DFT results

According to HSE06 (partly with r2SCAN force constants) + T-matrix and Boltzmann transport, Sb replacing Ga in alpha-gallium sesquioxide (R-3c) (q = +2, n_def = 1 × 10²⁰ cm⁻³, no scattering by free carriers) (remark: the same calculation in r2SCAN missed its lab check on dopants that give free carriers; the defect's scattering is probably a little low) has a mean phonon-defect scattering rate τ⁻¹ at a frequency of 1.5 THz of 0.69 ns⁻¹, a mean phonon-defect scattering rate τ⁻¹ at a frequency of 2 THz of 2.6 ns⁻¹, a mean phonon-defect scattering rate τ⁻¹ at a frequency of 3 THz of 24 ns⁻¹, a mean phonon-defect scattering rate τ⁻¹ at a frequency of 4 THz of 62 ns⁻¹, a mean phonon-defect scattering rate τ⁻¹ at a frequency of 6 THz of 49 ns⁻¹ and a mean phonon-defect scattering rate τ⁻¹ at a frequency of 8 THz of 100 ns⁻¹.
According to r2SCAN, interstitial carbon near the 4H-SiC(11-20)/SiO2 interface (interface 1, 2.2 Å inside the a-SiO2, the +2 charge state binding to 1 O and 1 Si, the -2 state to 1 O and 2 Si) (remark: one site in one model; one charge is only metastable; includes a wider rearrangement of the stack; the defect moves or rebonds away from this site; the same calculation in HSE06 missed its lab check) has a (+2/+1) charge transition level above the VBM of 4H-SiC of -0.75 eV.
At the PBE0-D3(BJ)//ωB97X-D3(BJ) level, the gas-phase ion-pair formation e⁻ + NEt3 → NEt2⁺ (rearranged) + C2H5⁻ + e⁻ (parent molecule: triethylamine) (remark: not checked against measurements) shows a thermochemical threshold at 0 K of 8.52 eV.
At the optB88-vdW//rev-vdW-DF2 level, SiH3CH3 adsorbate on the silicon-terminated (112) face of tetragonal-phase MoSi2 (remark: the same calculation in rev-vdW-DF2 missed its lab check on binding energies) shows a harmonic Gibbs free energy of adsorption at 10 Pa and 200 °C of 0.66 eV, a harmonic Gibbs free energy of adsorption at 10 Pa and 300 °C of 0.86 eV and a harmonic Gibbs free energy of adsorption at 10 Pa and 400 °C of 1.06 eV.
At the detailed balance with unit sticking on optB88-vdW//rev-vdW-DF2 level, SiF4(ads) on Mo3Si(110) with Si termination (remark: the same calculation in rev-vdW-DF2 missed its lab check on binding energies) shows a log10 of the rate constant for desorption in s⁻¹ at 200 °C of 12.2, a log10 of the rate constant for desorption in s⁻¹ at 300 °C of 12.6 and a log10 of the rate constant for desorption in s⁻¹ at 400 °C of 12.8.
At the r2SCAN-D4//ωB97X-D3(BJ) level, the gas-phase dissociation nPr → C2H4 + CH3 (parent molecule: propyl radical) (remark: not checked against measurements) shows a ΔE_diss(0 K) of 1.07 eV.
At the r2SCAN+rVV10 level, TiO2 in the brookite structure with substitution of 5 Zr for Ti per 8 f.u. (single SQS, zero stress, space group P1) (remark: not checked against measurements; the brookite cell's phonons weren't tested) shows an average bond length at the Zr sites of 2.086 Å, a CN_eff(Zr) of 5.9, an average bond length at the Ti sites of 1.959 Å and a CN_eff(Ti) of 5.7.
According to binary-encounter-Bethe (BEB) theory on Hartree-Fock orbitals with an ωB97M-V threshold, gaseous PtF6 (name: platinum hexafluoride) (remark: not checked against measurements; its ionization threshold is unsure; Hartree-Fock's electronic state may differ from DFT's) has a 200 eV total electron ionisation (EI) cross-section of 8.47 Å², a 500 eV total electron ionisation (EI) cross-section of 5.85 Å² and a 1000 eV total electron ionisation (EI) cross-section of 3.80 Å².